| crystal | space group | system | theory | remark | result |
|---|---|---|---|---|---|
| hafnium(IV) carbide (HfC) | No. 225 | Ti interstitial defect | r²SCAN | - | Bader charge of Ti 1.24 e; magnetic moment of Ti 0 μB; relaxation volume 22.0 Å³; shortest Ti-C distance 1.99 Å; shortest Ti-Hf distance 2.40 Å |
| Si<sub>2</sub>H<sub>6</sub> on Co/Si-terminated CoSi(100) in the presence of preadsorbed CO (3.4 × 10¹⁴ cm⁻²) | - | lateral cell area: 1.17 nm² | rev-vdW-DF2 | it may split as it lands | shortest bond from adsorbate Si to surface Co 2.32 Å; shortest bond from adsorbate H to surface Co 1.52 Å; longest Si-H bond length within the adsorbate 1.83 Å; Si-Si bond length within the adsorbate 2.43 Å |
| sapphire (aluminum(III) oxide) | - | Cr replacing Al, charge -2, spin 5/2, about C3 symmetry, nucleus: O with 4 Al at 1.86 to 1.98 Å, 2.99 Å from the atom with the most spin, mean of 3 alike | r2SCAN on HSE06 geometries | in a test radical the isotropic part was over 25% off the all-electron value | isotropic ¹⁷O hyperfine coupling a -5.69 MHz; axial ¹⁷O hyperfine coupling b (A∥ = a + 2b) -0.81 MHz |
| reactant complex of the gas-phase ligand exchange Hf(N(CH3)2)3Cp + Zn(C2H5)2 → Hf(N(CH3)2)2(C2H5)Cp + Zn(N(CH3)2)(C2H5) | - | spin singlet | ωB97X-D3(BJ) | - | Hf-N distance (bond that the reaction breaks) 2.09 Å; Hf-N Mayer bond order (bond that the reaction breaks) 0.83; Zn-C distance (bond that the reaction breaks) 2.01 Å; Zn-C Mayer bond order (bond that the reaction breaks) 0.97; Hf-C distance (bond that the reaction forms) 3.78 Å; Hf-C Mayer bond order (bond that the reaction forms) 0.02 |
| WZ Al<sub>0.67</sub>Sc<sub>0.33</sub>N(0001) between (0001)-oriented ruthenium plates with no voltage across them | - | 8 cation planes thick, ordered alloy with zigzag chains of the rarer cation, hcp Ru strained to fit the film, abrupt single-domain model, with 1 N added for each outermost cation at its top interface, polarized away from the top interface | r2SCAN+rVV10 | not checked against measurements | shift of the top interface's electron barrier from the stoichiometric interface's 1.03 eV |
| carborundum (SiC) | No. 186 | As substituting for Si at an a-type threading edge dislocation (TED), 4H polytype, b = 1/3⟨11-20⟩, line direction [0001], slip plane (1-100), lowest-energy core found, defect spacing 10.1 Å along the line | HSE06 on r2SCAN geometries | the same calculation in r2SCAN missed its lab check in Si; may not be converged with the cell's size; a better reconstructed core would probably bind less | binding energy to the dislocation (positive if they attract, Fermi level at mid-gap, charge 0 at the core and +1 in the bulk) 1.46 eV; binding energy to the dislocation (positive if they attract, charge +1) 1.06 eV |
| acetylacetone (enol) adsorbed on bare Si(111), with adatoms and rest atoms (2×2) | - | coverage 0.65 × 10¹⁴ cm⁻², molecular state | r2SCAN+rVV10 | at best metastable, as a reacted form is lower in r2SCAN+rVV10 | deformation energy of the surface 0.49 eV; deformation energy of the adsorbate 2.63 eV; interaction energy of the deformed adsorbate and surface -5.08 eV; nonlocal dispersion term of the adsorption energy -0.42 eV |
| α-quartz SiO<sub>2</sub>(10-10) with 7.6 vicinal silanols per nm² | - | O atom (bonded to O and Si of the surface) of adsorbed atomic O, coverage 0.76 × 10¹⁴ cm⁻² | HSE06 ΔSCF on r2SCAN+rVV10 geometries | its lab check passed, but had no case like this; at best metastable, as a reacted form is lower; a bond of the surface opens; less sure, as electrons probably drifted into a level that the hole pulls down | core-level O 1s binding energy (from the vacuum level of the adsorbate-free surface, calibrated to one measured line) 539.32 eV; core-level O 1s binding-energy shift (relative to the substrate's own line) 1.23 eV |